First-principles data

| crystal | space group | system | functional | surface energy σ [J/m²] |
|---|---|---|---|---|
| brannerite-type manganese metavanadate | C2/m | (001)-oriented surface, outermost layer O, subsurface V | r2SCAN+U | 0.7 |